With PBEsol, we obtain for HfNbN2 (P4/mmm) (remark: doubtful) an electronic density of states near the Fermi level (within about 0.4 eV) of 0.419 states/eV per atom. With PBEsol, we obtain for a Mn3Sn(0001) slab (P6_3/mmc) (t_film = 6.4 Å) a magnetic moment of 1.5 Bohr magnetons per atom. With LDA, we obtain for a HfSiSe(100) slab (P4/nmm) (t_film = 5.4 Å) a calculated band gap Eg of 0.0 eV. Calculations on a neutral In interstitial in ordered In0.5Al0.5Sb (P3m1) (36 atoms/cell) with HSE03 yield a total magnetization of the cell of 1 μ_B and a maximum site-projected spin moment of 0.043 μ_B.